Simulation summary

| Crystal | System | Functional | Remark | Mean optical permittivity |
|---|---|---|---|---|
| m-ZrO2 (space group P21/c) with substitutional Sc at 3.12% of cation sites and Cl at 1.56% of anion sites | stress-free, one quasi-random Zr31ScO63Cl cell | DFT-r2SCAN | not checked against measurements | 4.90 |